{"compound": "zincblende SiGe", "system": "H_i center, ordered alloy, charge state +1", "method": "DFT (r2SCAN)", "remark": "such values missed their lab check; one k-point can split like atoms by about 0.3 eV", "Ge 2p initial-state CLS (binding-energy scale, perfect-crystal reference) of one atom at a distance of 1.7 Å from the defect centre [eV]": 0.97, "Ge 2p binding-energy shift from the defect-free crystal in the initial-state approximation (average of 3 atoms 3.1 Å from the defect center) [eV]": 0.31, "Ge 2p binding-energy shift from the defect-free crystal in the initial-state approximation (average of 3 atoms 4.1 Å from the defect center) [eV]": 0.29}